DFT results

## Na2NiO4Zn in P2/m
HISS results
bulk modulus: 138 GPa

## AlLa3O in Pm-3m, applied [110]–[001] shear of +3.38%
PBEsol results
resistivity at 300 K: 21 μΩ cm

## HfNbMo3 in R3m
HSE06 results
formation energy: -0.1 eV/atom

## S2Sc2Se in Immm, uniaxial strain ∥ [001]: -1%
r²SCAN results
energy relative to the unstrained cell: 0.576 meV/atom
uniaxial stress, positive in tension: -0.699 GPa

## AuInZr in F-43m, at the lattice parameters of TiAuIn
GW (G0W0@HSE06) results
computed smallest direct gap: 1.030 eV

## phi-AgIn2 in I4/mcm, at 2 GPa
PBEsol results
lowest optical phonon at the zone centre (negative if imaginary): 54.09 cm⁻¹

## CsScSe2 in R3m
PBEsol on HSE06 bands+SOC results
electron mobility at 300 K (mean over directions): 28.57 cm²/(V s)
electron mobility at 300 K (in the basal plane): 33.38 cm²/(V s)
electron mobility at 300 K (along c): 18.97 cm²/(V s)
hole mobility at 300 K (mean over directions): 23.48 cm²/(V s)
hole mobility at 300 K (in the basal plane): 35.16 cm²/(V s)
hole mobility at 300 K (along c): 0.101 cm²/(V s)

## Cs3Au2Br in Immm, at 4 GPa
HSE06 results
computed smallest direct gap: 2.196 eV